DFT results

Ge1 Ni2 Si1 Zr1 [No. 107], 1 + 1 superlattice | revTPSS | average DOS within approximately ±0.4 eV of the Fermi level: 0.620 states/eV per atom
Ge1 Ni3 Te2, ultrathin sheet, two layers, turned 180°, Te over Ge | HSE06+D3(BJ) | E_vac − E_F: 4.49 eV
Pd3Pt3Cu4 [P2/c], 2 + 2 superlattice | PBEsol | formation energy per atom: -0.05 eV per atom
Nb1 Pt2 Se6 Ta1 Te2 [No. 156], 2 + 2 superlattice | optB88-vdW | average DOS within approximately ±0.4 eV of the Fermi level: 0.360 states/eV per atom
Fe2CuCo2NiCd2 [P-4m2] | PBEsol | mass density: 9.373 g cm⁻³ | nearest-neighbor distance averaged over all atoms: 2.556 Å | a-axis length: 3.856 Å | c-axis length: 6.871 Å | avg. distance from Cd to its 12 NNs: 2.631 Å
Hg2 Mg1 S2 Se4 Zn3 [No. 8] | PET-OMAD-S (machine-learned potential) | volume per atom: 23.8 Å³ per atom
Nb2Mo5W5 [P2/c], 2 + 2 superlattice | PBEsol | Debye temperature from elastic constants: 404.9 K
2H-YCuO2 [P63/mmc] | rSCAN | calculated band-gap energy: 2.96 eV [measured: YCuO2 (phase not stated): optical gap 3.5 eV]
C1 Zr4 [No. 221] | WC | average DOS within approximately ±0.4 eV of the Fermi level: 1.168 states/eV per atom
CdSnN2 [I-42d] | SevenNet-l3i5 (machine-learned potential) | volume per atom: 16.2 Å³ per atom
C4 Cu2 K1 Rb1 [No. 47], 2 + 2 superlattice | PBEsol | conduction-band effective mass: 0.40 mₑ
C6 Mo1 Si3 V1 W1 [No. 156], 2 + 2 superlattice | PET-MAD-S 1.6 (machine-learned potential) | formation energy per atom: 0.08 eV per atom
A-type Y2O3 [P-3m1] | r2SCAN | formation energy per atom: -3.88 eV per atom [measured: Y2O3 (C-type (bcc), Ia-3): formation enthalpy -1906 kJ/mol (298.15 K)]
B2 Mn4 Ta1 Ti1 [No. 38], 1 + 1 superlattice | PBEsol | avg. distance from Ti to its 15 NNs: 2.654 Å
B1 O4 W1 [No. 82] | PBEsol | volume per atom: 16.4 Å³ per atom
ZnSiSbAs [I212121], 1 + 1 superlattice | PET-OMat-S (machine-learned potential) | formation energy per atom: -0.05 eV per atom
Cu2 P2 Si1 Sn1 Zr2 [No. 115] | HISS+SOC | calculated band-gap energy: 0.00 eV
BaSr2TeSe2 [Cc] | MACE-MPA-0+D3(BJ) (machine-learned potential) | volume per atom: 34.2 Å³ per atom
MgTaPtAu [P4mm], 3 + 3 superlattice | PBEsol | B_0: 158 GPa
In1 S6 Sc3 [No. 146] | HSE06 | a-axis length: 6.494 Å | c-axis length: 17.57 Å | mass density: 3.432 g cm⁻³ | nearest-neighbor distance averaged over all atoms: 2.553 Å | avg. distance from S to its 4 NNs: 2.598 Å
Cu1 Ga1 Hg2 S4 [No. 121] | r2SCAN | mass density: 6.222 g cm⁻³ | nearest-neighbor distance averaged over all atoms: 2.372 Å | a-axis length: 5.546 Å | c-axis length: 11.50 Å | avg. distance from S to its 4 NNs: 2.437 Å
Bi1 In1 Se1 Te1 [No. 160], 1 + 1 superlattice | LDA | volume per atom: 28.5 Å³ per atom
Ge1 Pt2 Si1 Sr1 [No. 129] | PET-MAD-S 1.6 (machine-learned potential) | volume per atom: 19.1 Å³ per atom
chalcopyrite ZnSnP2 [I-42d] | HSE06 | conduction-band effective mass: 0.11 mₑ